SiI3CH2CHCH2* → SiI2CH2CHCH2* + I* on Ni/Si-terminated NiSi(111) was studied in optB88-vdW//rev-vdW-DF2 (remark: not checked against measurements), where its reaction energy (each species adsorbed separately) equals -1.64 eV.

splitting of chemisorbed SiH2Br2 into adsorbed SiH2Br and a bromine adatom on Si-terminated Mo3Si(110) was studied in RPBE//rev-vdW-DF2 (remark: not checked against measurements), where its reaction energy (each species adsorbed separately) equals -0.04 eV.

Within r2SCAN+rVV10//rev-vdW-DF2, the reaction Mo(Cp)* → Mo* + (Cp)* on Mo(110) (remark: this method puts whole depositions too far uphill) is found to have a reaction energy (each species adsorbed separately) of -0.05 eV.

the elementary step cyclo[CH2CH2CH2CH2CH2]* ⟶ cyclo[CH2CH2CH2CH2CH]* + H* on the Ni-terminated (100) facet of δ-Ni2Si in the cell setting b < a < c was studied in rev-vdW-DF2 (remark: not checked against measurements), where its reaction energy (each species adsorbed separately) equals 0.24 eV.